Formula  Symmetry  Case  Functional  Remark  Result
HfZrO4  Pc  Pt on Hf's site, polar orthorhombic phase, Hf and Zr in alternate (001) planes, charge -3, spin 1/2, about C1 symmetry, nucleus: Zr with 7 O at 2.02 to 2.33 Å and 1 Pt at 2.77 Å, 2.77 Å from the atom with the most spin  r2SCAN on HSE06 geometries  this charge is never the stable one  N↑ − N↓ in the atom's Voronoi cell 0.008 electrons
β-silicon nitride  -  complex formed by substitutional phosphorus on the silicon site and substitutional titanium on the silicon site, charge 0, spin 1/2, about C1 symmetry, nucleus: P with 4 N at 1.58 to 1.67 Å, part of the defect, 3.01 Å from the atom with the most spin  DD-PBE0 on HSE06 geometries  -  N↑ − N↓ in the atom's Voronoi cell 0.010 electrons
gallium phosphide (GaP)  -  complex formed by substitutional silicon on the gallium site and the hydrogen interstitial, charge +1, spin 1/2, about C3v symmetry, nucleus: Ga with 4 P at 2.35 to 2.36 Å, 5.68 Å from the atom with the most spin, mean of 3 alike  PBEsol on HSE06 geometries  this charge is never the stable one  N↑ − N↓ in the atom's Voronoi cell 0.008 electrons
beta-silicon carbide  -  silicon on the carbon site, 3C polytype, charge +1, spin 1/2, about Cs symmetry, nucleus: Si with 3 C at 1.87 to 1.88 Å and 1 Si at 2.16 Å, 2.16 Å from the atom with the most spin  PBEsol on HSE06 geometries  -  N↑ − N↓ in the atom's Voronoi cell 0.008 electrons
gallium arsenide (GaAs)  -  complex formed by substitutional oxygen on the arsenic site and substitutional silicon on the gallium site, charge +1, spin 1/2, about C1 symmetry, nucleus: Ga with 4 As at 2.45 to 2.47 Å, 4.09 Å from the atom with the most spin  r2SCAN on HSE06 geometries  this charge is never the stable one  N↑ − N↓ in the atom's Voronoi cell 0.021 electrons
IGZO (InGaZnO4)  P2/m  complex formed by substitutional tungsten on the indium site and the fluorine interstitial, Ga and Zn ordered in rows, charge +1, spin 1/2, on the In site with 6 O at a mean 2.19 Å, about Cs symmetry, nucleus: W with 6 O at 1.74 to 2.08 Å, part of the defect and with the most spin  r2SCAN on HSE06 geometries  sensitive to the k-mesh  N↑ − N↓ in the atom's Voronoi cell 0.740 electrons
monoclinic HfO2  P21/c  Sc on Hf's site next to W on Hf's site, charge -1, spin 1, about C1 symmetry, nucleus: Hf with 7 O at 2.04 to 2.25 Å, 3.42 Å from the atom with the most spin  r2SCAN on HSE06 geometries  -  N↑ − N↓ in the atom's Voronoi cell 0.008 electrons
wurtzite AlN  P63mc  Hf on Al's site next to Hf on Al's site, charge -1, spin 1/2, about Cs symmetry, nucleus: N with 2 Al at 1.77 to 1.83 Å and 2 Hf at 2.09 Å, 2.09 Å from the atom with the most spin  r2SCAN on HSE06 geometries  -  N↑ − N↓ in the atom's Voronoi cell 0.061 electrons
zinc-blende SiGe  F-43m  Sn on Ge's site next to a vacancy of Si, an ordered alloy, charge 0, spin 1, about C3v symmetry, nucleus: Sn with 3 Si at 2.69 to 2.70 Å, part of the defect, 3.12 Å from the atom with the most spin  DFT-HSE06  the ground state is unsure; probably depends on the cell's size  N↑ − N↓ in the atom's Voronoi cell -0.018 electrons; site-projected net spin of s character (PAW sphere) -0.014 electrons; site-projected net spin of p character (PAW sphere) -0.044 electrons; d-projected spin magnetization within the atom's PAW sphere 0.031 electrons; f-projected spin magnetization within the atom's PAW sphere 0.001 electrons
rutile titanium dioxide  -  substitutional yttrium on the titanium site, charge 0, spin 1/2, about C1 symmetry, nucleus: Y with 6 O at 2.15 to 2.20 Å, part of the defect, 3.52 Å from the atom with the most spin  PBEsol on HSE06 geometries  -  N↑ − N↓ in the atom's Voronoi cell 0.000 electrons
HfSiO4  I41/amd  Y on Hf's site next to interstitial H, charge +1, spin 1/2, about C1 symmetry, nucleus: Y with 8 O at 2.14 to 2.63 Å and 1 H at 2.62 Å, part of the defect, 2.63 Å from the atom with the most spin  PBEsol on HSE06 geometries  -  N↑ − N↓ in the atom's Voronoi cell 0.001 electrons
monoclinic ZrO2  P21/c  Co on Zr's site, charge 0, spin 5/2, about C1 symmetry, nucleus: Zr with 7 O at 2.05 to 2.26 Å, 3.8 Å from the atom with the most spin  r2SCAN on HSE06 geometries  -  N↑ − N↓ in the atom's Voronoi cell 0.011 electrons